Computed values

- Pd3Ag2Cu2 (space group C2/m, #12): DFT-r2SCAN bulk modulus 150 GPa
- Ta3Mn5Co3Zn (space group P3m1, #156): SevenNet-l3i5 (machine-learned potential) bulk modulus 227 GPa
- Ga4As3P (space group P-43m, #215): GFN1-xTB (tight binding) bulk modulus 60 GPa
- Mg3HgS4 (space group P-43m, #215): optB88-vdW bulk modulus 57 GPa
- Au2CoGeS4 (space group Pmn21, #31): PET-OMat-S (machine-learned potential) (remark: not the ground state; doubtful: it relaxed to a cell whose proportions differ from the given one's by over 8%) bulk modulus 14 GPa
- MgCoGa (space group P4/nmm, #129): PET-OMat-S (machine-learned potential) bulk modulus 74 GPa
- Rb2ScRuO6 (space group Fm-3m), on the lattice of K2ScRuO6: MACE-MPA-0 (machine-learned potential) bulk modulus 147 GPa
- Mn5Pb2Al (space group I4/mmm): DFT-r2SCAN (remark: doubtful) bulk modulus 62 GPa